Computed values

Calculations on randomly placed Rh atoms on Si sites in Rh2Si [Pnma] (6.2 per 100 lattice sites, or 19% of the Si sites, atoms at rest, averaged over directions) with r²SCAN + Kubo-Greenwood on PBEsol geometries (remark: not checked against measurements; may be somewhat high, as the method gives the perfect crystal a resistivity too; the perfect host distorts too) yield a residual resistivity ρ_0 of 107 μΩ-cm and a ratio of residual resistivity ρ_0 to defect content of 17 μΩ cm per % of sites. With PBEsol + Kubo-Greenwood, we obtain for randomly placed interstitial H atoms in RhAl [Pm-3m] (11.8 per 100 lattice sites, atoms at rest, averaged over directions) (remark: not checked against measurements) a residual resistivity ρ_0 of 45.8 μΩ-cm and a ratio of residual resistivity ρ_0 to defect content of 3.9 μΩ cm per % of sites.